DFT results

1. C10H9CdNO8 (No. 2): r²SCAN+rVV10 hole effective mass at 15° from [10−1] 20 mₑ
2. PuHI2 (No. 160): r²SCAN+rVV10 bulk/shear modulus ratio 1.56, v_l 2.51 km s⁻¹, sound velocity v_T (shear mode) 1.47 km s⁻¹, Debye velocity 1.63 km s⁻¹, T_D 160 K, amorphous limit of the lattice thermal conductivity 0.33 W/m-K
3. Bi4V2O11 (No. 8): r²SCAN CBM effective mass 2.90 mₑ
4. Mn2FeSi (No. 139): r²SCAN 3d orbital population per Mn atom (occupied states) 5.7, centre of gravity of the occupied Mn 3d states with respect to the Fermi energy -3.02 eV, 3d orbital population per Fe atom (occupied states) 7.1, centre of gravity of the occupied Fe 3d states with respect to the Fermi energy -2.03 eV, 3p orbital population per Si atom (occupied states) 3.3, centre of gravity of the occupied Si 3p states with respect to the Fermi energy -4.42 eV
5. La4SI5 (No. 12): r²SCAN+rVV10 average net Bader charge per La atom 1.40 e, average net Bader charge per S atom -1.87 e, average net Bader charge per I atom -0.74 e
6. NaYNiH6 (No. 216): r²SCAN average net Bader charge per Na atom 0.84 e, average net Bader charge per Y atom 1.93 e, average net Bader charge per Ni atom 0.28 e, average net Bader charge per H atom -0.51 e
7. BaPtAs2 (No. 10): r²SCAN+rVV10 Ba-5d N(E_F) per eV per Ba atom 0.12, Pt-5d N(E_F) per eV per Pt atom 0.045, As-4s N(E_F) per eV per As atom 0.014, As-4p N(E_F) per eV per As atom 0.096
8. Sc2Mg2PtCuZn2 (No. 115): r²SCAN real dielectric function ε_1(633 nm) -5.6, imaginary part of the relative permittivity at 633 nm 7.3